Calculated properties

formula & symmetry & system & theory & remark & result \\
\hline
bixbyite indium sesquioxide & Ia$\bar{3}$ & tungsten-on-indium substitution, on the 24d position, fractional coordinates 0.28, 0, 0.25 & DD-RSH-CAM & - & emission width at 300 K (hole capture at charge +2) 0.71 eV \\
Ag2PSe3 & P212121 & S on Se's site, site 4a at 0.24 0.2 0.79 & r²SCAN with HSE06 band edges & further charges may be stable & emission width at 300 K (hole capture at charge -2) 0.54 eV \\
tetragonal lead titanium oxide & P4mm & iron interstitial & DD-RSH-CAM & further charges may be stable & emission width at 300 K (electron capture at charge +3) 0.60 eV \\
Sr$_2$(CN$_2$)Cl$_2$ & C2/m & oxygen-on-chlorine substitution & r²SCAN with HSE06 band edges & - & emission width at 300 K (electron capture at charge 0) 0.74 eV \\